the N_O defect in amorphous InGaZnO4 (mean over sites) was studied in HISS (remark: a learned potential made the glass; not checked against measurements, and a related check on crystals missed; a single hole may be bound too weakly), where its effective two-electron correlation energy (U_eff) equals 0.43 eV.